Simulation summary

PBEsol predicts that strontium ruthenium niobium oxide (Sr2RuNbO6) (P4/mmm, #123) (-2% uniaxial strain along [001]) has a lattice parameter a of 5.624 angstrom, a c-axis length of 3.891 angstrom, a ρ of 6.275 g/cm³, an average nearest-neighbor distance ⟨d_NN⟩ of 2.119 angstrom, a shortest bond length from Ru to its first coordination sphere of 1.946 angstrom and a longest center-to-vertex distance in the Ru coordination polyhedron of 2.017 angstrom.
PBEsol predicts that an atomically thin sheet of cobalt nickel oxide (CoNiO4) (+2% uniaxial strain along a shortest lattice vector, other dimensions held) has an average DOS within approximately ±0.2 eV of the Fermi level of 0.439 states/eV per atom, a DOS spin polarization near E_F of -90.87 %, a largest atomic spin magnetic moment of 0.729 μB, a strain energy per atom of 4.243 meV/atom and a uniaxial stress as force per unit width (positive for tension) of 2.958 N/m.
SevenNet-l3i5 (machine-learned potential) gives RuNbO4 (Cmmm) a bulk modulus of 239 GPa.
r²SCAN gives BC2N (P2221, #17) a calculated E_g (direct) of 2.468 eV.